We ran r2SCAN meta-GGA on Ti2Ta2C3 in C2/m and found that its magnetization M is 0.0 μ_B/atom.